Calculated properties

Calculations on AlB2-type MgB2 with HSE yield a DOS within ~0.4 eV of EF of 0.173 states/eV per atom.
Calculations on YSi2 (space group P6/mmm) with SCAN yield a DOS within ~0.4 eV of EF of 0.517 states/eV per atom.